Task: estimate the TASK result for Mg$_{4}$KPAs$_{2}$ (P4/mmm, tetragonal) (at 4 GPa).
Answer: conduction-band effective mass 0.33 m₀

Task: estimate the LDA result for C12Cl8N4O2 (C2/m) (remark: doubtful).
Answer: conduction-band effective mass 8.73 m₀

Task: estimate the HSE06 result for Cd3Hg2Se4Te (Imm2).
Answer: conduction-band effective mass 0.06 m₀

Q: What does PBEsol give for ordered Cs$_{0.5}$K$_{0.5}$IO$_{3}$ (Pm, monoclinic)?
A: The conduction-band effective mass is 0.51 m₀.

Task: estimate the r2SCAN result for C$_{6}$H$_{2}$Cl$_{2}$O$_{4}$ (P2$_{1}$/c, monoclinic) (at 6 GPa).
Answer: conduction-band effective mass 2.41 m₀

Q: What does rVV10 give for C8H14O4 (P1) (-0.5% biaxial strain in the (010) plane) (remark: doubtful: the cell may not be fully relaxed)?
A: The conduction-band effective mass is 6.47 m₀.

Task: estimate the PBEsol+D3 result for ordered AuAlSe$_{0.5}$S$_{1.5}$ (C2, monoclinic) (on the lattice of Ag2Al2SeS3).
Answer: conduction-band effective mass 0.28 m₀

Q: What does PBEsol give for Ca2AsN3 (Cmc21) (remark: doubtful)?
A: The conduction-band effective mass is 0.40 m₀.

Task: estimate the HSE06+D3(BJ) result for GaS (Cmcm, orthorhombic) (remark: doubtful).
Answer: conduction-band effective mass 0.53 m₀

Task: estimate the GAM result for Bi$_{2}$CN$_{2}$O$_{2}$ (P6$_{3}$/mmc, hexagonal) (remark: doubtful).
Answer: conduction-band effective mass 0.78 m₀

Task: estimate the LDA result for In$_{2}$MgSe$_{2}$Te$_{2}$ (C2, monoclinic) (-3.6% biaxial strain in the (001) plane, other dimensions held).
Answer: conduction-band effective mass 0.12 m₀

Q: What does HSE06 give for tetragonal TiPbO$_{3}$ (P4mm, tetragonal) (+2.25% shear strain between [110] and [001]) (remark: doubtful)?
A: The conduction-band effective mass is 1.01 m₀.

Q: What does rVV10 give for C$_{3}$H$_{3}$N$_{7}$O$_{3}$ (P-1, triclinic) (+1.6% biaxial strain in the (100) plane, other dimensions held) (remark: doubtful)?
A: The conduction-band effective mass is 8.72 m₀.

Q: What does rev-vdW-DF2 give for Al$_{6}$Se$_{5}$S (P3m1, trigonal) (at 0.5 GPa)?
A: The conduction-band effective mass is 0.43 m₀.

Task: estimate the optB88-vdW result for beta-Be$_{3}$N$_{2}$ (+1.5% biaxial strain in the (0001) plane).
Answer: conduction-band effective mass 0.36 m₀

Q: What does mTASK give for AgYSSe (P2$_{1}$, monoclinic) (at 6 GPa)?
A: The conduction-band effective mass is 0.44 m₀.